DFT results

gas-phase dissociative ionization e⁻ + ZrMe → Zr + CH3⁺ + 2 e⁻ by ωB97M-V//ωB97X-D3(BJ) (remark: not checked against measurements; a ground state's spin is unsure; an atom's spin-orbit lowering may be too small) → thermodynamic threshold (T = 0 K) 12.34 eV
gas-phase dissociative electron attachment e⁻ + Mo(O)Me → MoO⁻ + CH3 by PBE0-D3(BJ)//ωB97X-D3(BJ) (remark: not checked against measurements; a ground state's spin is unsure) → thermodynamic threshold (T = 0 K) 1.88 eV
the gas-phase dissociative electron attachment e⁻ + TiF4(PH3) → TiF3(PH3) + F⁻ by B2GP-PLYP-D3(BJ)//ωB97X-D3(BJ) (remark: not checked against measurements) → thermodynamic threshold (T = 0 K) 2.12 eV
gas-phase dissociative ionization e⁻ + LuMe3 → LuMe2 + CH3⁺ + 2 e⁻ by CCSD(T)//ωB97X-D3(BJ) (remark: not checked against measurements) → thermodynamic threshold (T = 0 K) 12.60 eV
the gas-phase dissociative ionization e⁻ + InMe2Cl → InMeCl + CH3⁺ + 2 e⁻ by r2SCAN-D4//ωB97X-D3(BJ) (remark: not checked against measurements) → thermodynamic threshold (T = 0 K) 12.53 eV
gas-phase electron-impact dissociative ionization MgHCl + e⁻ → H⁺ + MgCl + 2e⁻ by PBE0-D3(BJ)//ωB97X-D3(BJ) (remark: not checked against measurements) → thermodynamic threshold (T = 0 K) 16.39 eV
gas-phase ion-pair formation e⁻ + Se(NMe2)(OH) → Se(OH)⁻ + NMe2⁺ + e⁻ by CCSD(T)//ωB97X-D3(BJ) (remark: not checked against measurements; a ground state's spin is unsure; the ion is taken intact, though it has a lower isomer) → thermodynamic threshold (T = 0 K) 9.49 eV
gas-phase electron-impact dissociative ionization SiHBr2I + e⁻ → I⁺ + SiHBr2 + 2e⁻ by B2GP-PLYP-D3(BJ)//ωB97X-D3(BJ) (remark: not checked against measurements) → thermodynamic threshold (T = 0 K) 13.31 eV